an O vacancy near the interface of monoclinic HfO2(001) on amorphous SiO2 (6.0 Å into the amorphous SiO2 from interface 1, total charge 0, reaction: Si-Si + HCl → Si-Cl + H-Si) was studied in HSE (remark: one path at one site in one model; the reactants have a lower arrangement; not checked against measurements), where its forward barrier equals 1.35 eV and its reaction energy (final less initial state) equals -0.60 eV.
Within r²SCAN, Cu3Sn (Pmmn) (D0a structure, axes b < c < a) is found to have a Bader charge of Cu (on the site beside 8 Cu and 4 Sn) of -0.09 e and a Bader charge of Sn (on the site beside 12 Cu) of 0.27 e.
polar orthorhombic (Pca21) ZrO2 with Sr on 3.12% of the cation sites and Ta on 6.25% of the cation sites (stress-free, one quasi-random Zr29Ta2SrO64 cell, uniform polarization reversal with the polar and spacer layers swapping roles) was studied in GGA-PBEsol (remark: not checked against measurements), where its switching barrier equals 38.3 meV per formula unit, its energy of the reversed state relative to the start, with the dopants left in place equals 0.2 meV per formula unit and its spontaneous polarization (half the charge switched along c) equals 54.2 μC/cm².
platinum at the coincidence-lattice interface of copper (111) with the tantalum-terminated (0001) face of WC-type TaN (one solute per 0.66 nm² of interface, lattice-matched at 4:3 surface cells with a 30° twist, mismatch strain of -0.6% and -0.6% taken up by TaN) was studied in r²SCAN (remark: this method missed its lab check; an idealized interface, with no sites tried inside the TaN; the host has moments that may be an artifact; the conductor would break within itself first), where its Rice-Wang change in the work of separation per solute atom (negative if embrittling) (solute on the TaN fracture surface) equals -0.58 eV and its change in the work of separation per area (solute on the TaN fracture surface) equals -0.14 J/m².